Computed values

Task: estimate the PBEsol result for Mg2SeTe (P3m1) (-1.5% biaxial strain in the (0001) plane).
Answer: E_strained − E_unstrained 2.786 meV atom⁻¹ and direction-averaged in-plane stress σ_ip (positive for tension) -1.014 GPa

Q: What does r2SCAN give for NbRhNi (P63/mmc)?
A: The average DOS within approximately ±0.2 eV of the Fermi level is 0.515 states/eV per atom.

Q: What does PET-MAD-S 1.6 (machine-learned potential) give for ordered In2S0.5Se2.5 (C2/m)?
A: The incompressibility is 44 GPa.

Task: estimate the WC result for tricopper silicide (Pm-3m).
Answer: atomic volume 11.6 Å³ per atom